Calculated properties

With HSE06, we obtain for V_O+N near the a-Al2O3/ZnO(11-20) interface (0.5 Å into the amorphous Al2O3 from interface 1) (remark: one site in one model; one charge is only metastable; the glass itself may hold the carrier; the defect moves or rebonds away from this site; includes a wider rearrangement of the stack; this method missed its lab check) an ε(+4/+3) − E_VBM, ZnO of -0.24 eV.